Compound; Symmetry; Functional; Result
WSc₂C₃; Pbam; r²SCAN; "interband imaginary permittivity ε″ at 0.5 eV 39; interband imaginary permittivity ε″ at 0.75 eV 31; interband imaginary permittivity ε″ at 1 eV 28; interband imaginary permittivity ε″ at 1.25 eV 22; interband imaginary permittivity ε″ at 1.5 eV 18; interband imaginary permittivity ε″ at 2 eV 14"
AlAuCu₂; P4/mmm; r²SCAN; "interband imaginary permittivity ε″ at 3 eV 9.5; interband imaginary permittivity ε″ at 5 eV 5.8"
Ga₄MgBa₂Ge₃; P-4m2; r²SCAN; "interband imaginary permittivity ε″ at 0.5 eV 47; interband imaginary permittivity ε″ at 0.75 eV 34; interband imaginary permittivity ε″ at 1 eV 31; interband imaginary permittivity ε″ at 1.25 eV 29; interband imaginary permittivity ε″ at 1.5 eV 32; interband imaginary permittivity ε″ at 2 eV 22"
AuAg₃Ca₄; Pmm2; r²SCAN; "interband imaginary permittivity ε″ at 3 eV 3.5; interband imaginary permittivity ε″ at 5 eV 3.3"
Au₃Ag₃Mg₂; Immm; r²SCAN; "interband imaginary permittivity ε″ at 3 eV 5.0; interband imaginary permittivity ε″ at 5 eV 4.1"
MnBaGe; P4/nmm; r²SCAN; "interband imaginary permittivity ε″ at 3 eV 11; interband imaginary permittivity ε″ at 5 eV 7.2"
BiAl₂Sc₅; I4/mcm; r²SCAN; "interband imaginary permittivity ε″ at 0.5 eV 55; interband imaginary permittivity ε″ at 0.75 eV 34; interband imaginary permittivity ε″ at 1 eV 37; interband imaginary permittivity ε″ at 1.25 eV 35; interband imaginary permittivity ε″ at 1.5 eV 23; interband imaginary permittivity ε″ at 2 eV 14"
Ru₆Ti₅As; Immm; r²SCAN; "interband imaginary permittivity ε″ at 3 eV 30; interband imaginary permittivity ε″ at 5 eV 16"
Sn₃AuPt₄La₂; P-4m2; r²SCAN; "interband imaginary permittivity ε″ at 3 eV 10; interband imaginary permittivity ε″ at 5 eV 7.4"
Cu₂NiY; Cmcm; r²SCAN; "interband imaginary permittivity ε″ at 0.5 eV 80; interband imaginary permittivity ε″ at 0.75 eV 50; interband imaginary permittivity ε″ at 1 eV 40; interband imaginary permittivity ε″ at 1.25 eV 30; interband imaginary permittivity ε″ at 1.5 eV 23; interband imaginary permittivity ε″ at 2 eV 20"
SrPdSi; P21/c; r²SCAN; "interband imaginary permittivity ε″ at 3 eV 8.1; interband imaginary permittivity ε″ at 5 eV 4.9"
MgLa₃O; Cmmm; r2SCAN+rVV10; "interband imaginary permittivity ε″ at 0.5 eV 68; interband imaginary permittivity ε″ at 0.75 eV 49; interband imaginary permittivity ε″ at 1 eV 37; interband imaginary permittivity ε″ at 1.25 eV 31; interband imaginary permittivity ε″ at 1.5 eV 26; interband imaginary permittivity ε″ at 2 eV 16"
BiPdSr; P6₃/mmc; r2SCAN+rVV10; "interband imaginary permittivity ε″ at 0.5 eV 5.6; interband imaginary permittivity ε″ at 0.75 eV 8.7; interband imaginary permittivity ε″ at 1 eV 21; interband imaginary permittivity ε″ at 1.25 eV 5.2; interband imaginary permittivity ε″ at 1.5 eV 3.1; interband imaginary permittivity ε″ at 2 eV 12"
In₃AgBa; I4mm; r²SCAN; "interband imaginary permittivity ε″ at 0.5 eV 19; interband imaginary permittivity ε″ at 0.75 eV 21; interband imaginary permittivity ε″ at 1 eV 27; interband imaginary permittivity ε″ at 1.25 eV 30; interband imaginary permittivity ε″ at 1.5 eV 31; interband imaginary permittivity ε″ at 2 eV 13"
V6IrGa; Amm2; r²SCAN; "interband imaginary permittivity ε″ at 0.5 eV 76; interband imaginary permittivity ε″ at 0.75 eV 73; interband imaginary permittivity ε″ at 1 eV 72; interband imaginary permittivity ε″ at 1.25 eV 62; interband imaginary permittivity ε″ at 1.5 eV 46; interband imaginary permittivity ε″ at 2 eV 29"
Ga₂Au₄MgLa; R-3m; r²SCAN; "interband imaginary permittivity ε″ at 3 eV 12; interband imaginary permittivity ε″ at 5 eV 6.2"
Al₈Ir₂V; Immm; r²SCAN; "interband imaginary permittivity ε″ at 0.5 eV 8.4; interband imaginary permittivity ε″ at 0.75 eV 13; interband imaginary permittivity ε″ at 1 eV 19; interband imaginary permittivity ε″ at 1.25 eV 20; interband imaginary permittivity ε″ at 1.5 eV 23; interband imaginary permittivity ε″ at 2 eV 17"
KPt2Pb2; C2/m; r²SCAN; "interband imaginary permittivity ε″ at 3 eV 6.9; interband imaginary permittivity ε″ at 5 eV 5.1"
YLaS₂; R3m; r²SCAN; "interband imaginary permittivity ε″ at 3 eV 3.0; interband imaginary permittivity ε″ at 5 eV 4.6"
Ni₃ScCa₂As₄; P-4m2; r²SCAN; "interband imaginary permittivity ε″ at 3 eV 11; interband imaginary permittivity ε″ at 5 eV 8.2"
AlPd₂Mg₃La₂; Cm; r²SCAN; "interband imaginary permittivity ε″ at 0.5 eV 73; interband imaginary permittivity ε″ at 0.75 eV 47; interband imaginary permittivity ε″ at 1 eV 31; interband imaginary permittivity ε″ at 1.25 eV 25; interband imaginary permittivity ε″ at 1.5 eV 26; interband imaginary permittivity ε″ at 2 eV 22"
CaPtZn2Si; Imm2; r²SCAN; "interband imaginary permittivity ε″ at 0.5 eV 64; interband imaginary permittivity ε″ at 0.75 eV 46; interband imaginary permittivity ε″ at 1 eV 26; interband imaginary permittivity ε″ at 1.25 eV 21; interband imaginary permittivity ε″ at 1.5 eV 15; interband imaginary permittivity ε″ at 2 eV 11"
SnNb5Se8; C2/m; r²SCAN; "interband imaginary permittivity ε″ at 3 eV 10; interband imaginary permittivity ε″ at 5 eV 12"
CuSc₂La; P4/mmm; r²SCAN; "interband imaginary permittivity ε″ at 0.5 eV 43; interband imaginary permittivity ε″ at 0.75 eV 30; interband imaginary permittivity ε″ at 1 eV 47; interband imaginary permittivity ε″ at 1.25 eV 30; interband imaginary permittivity ε″ at 1.5 eV 26; interband imaginary permittivity ε″ at 2 eV 19"